At the r2SCAN level, a neutral O vacancy defect (v_O) in W3TeO12 (No. 1) shows a net magnetic moment of the vacancy supercell relative to the pristine supercell of 0.00 μB.